According to DD-r2SCANH, SrLi$_2$Se$_2$ in C2/c has a calculated VBM–CBM gap of 4.55 eV.
According to SCAN0, HgZn$_2$S$_2$Se in R3m has a calculated minimum direct band gap of 1.865 eV.